First-principles data

1. tetragonal FeAl in P4/mmm, #123, (100) facet, Fe-terminated, with Al beneath and, on the other side, Al-terminated, with Fe beneath: r2SCAN mean E_surf 2.27 J/m2, mean tensile surface stress averaged over in-plane directions 2.1 N/m
2. La3Cu2Sn2 in Immm, (011) surface, ending in Cu over Cu and, on the other side, ending in La over Sn: r2SCAN mean E_surf 1.11 J/m2, mean tensile surface stress averaged over in-plane directions 0.6 N/m
3. tetragonal Cu2MnGaS4 in I-42m, #121, (110) facet, MnGaS2-terminated, with Cu2S2 beneath and, on the other side, Cu2S2-terminated, with MnGaS2 beneath: r2SCAN mean E_surf 0.58 J/m2, mean tensile surface stress averaged over in-plane directions 0.2 N/m
4. monoclinic Ni19Ge12 in C2, #5, (001) facet, terminated by 3 Ni, with Ni2Ge3, 3 Ni and NiGe3 beneath and, on the other side, Ni2Ge3-terminated, with 3 Ni, Ni2Ge3, 3 Ni and NiGe3 beneath: r2SCAN mean E_surf 1.77 J/m2, mean tensile surface stress averaged over in-plane directions 1.2 N/m
5. orthorhombic Y4GaCBi in Cmcm, #63, (110) facet, Ga-terminated, with Y beneath and, on the other side, C-terminated, with YBi beneath: r2SCAN mean E_surf 1.20 J/m2, mean tensile surface stress averaged over in-plane directions 0.6 N/m
6. orthorhombic NbNiTe5 in Cmcm, #63, (041) facet, terminated by half a layer of Te, with Te, NiTe (out of NiTe2), Nb, Te, Te, half a layer of Te and Ni beneath and, on the other side, terminated by half a layer of Te, with Te (out of NiTe2), Nb, Te, half a layer of Te and Ni beneath: r2SCAN+rVV10 mean E_surf 0.32 J/m2, mean tensile surface stress averaged over in-plane directions 0.2 N/m
7. cubic Laves phase TmAl2, (111) facet, terminated by half a layer of Tm, with Al beneath and, on the other side, terminated by half a layer of Tm, with 3 Al beneath: r2SCAN mean E_surf 1.54 J/m2, mean tensile surface stress averaged over in-plane directions 1.6 N/m
8. trigonal BaCaMgF6 in P-31c, #163, (10-11) facet, F-terminated, with F and Mg beneath and, on the other side, F-terminated, with F and Ca beneath: r2SCAN mean E_surf 0.67 J/m2, E − E_VBM of occupied surface states 0.47 eV, surface LUMO depth below the bulk conduction band minimum 0.23 eV, mean tensile surface stress averaged over in-plane directions 0.4 N/m